monoclinic zirconia, Os_Zr defect, charge 0, spin 1, about C1 symmetry, nucleus: Zr with 7 O at 2.04 to 2.31 Å, 3.41 Å from the atom with the most spin | PBEsol on HSE06 geometries (remark: hardly checked against measurements for such a metal; the isotropic part lacks core polarization) | axial ⁹¹Zr hyperfine coupling b (A∥ = a + 2b) -0.67 MHz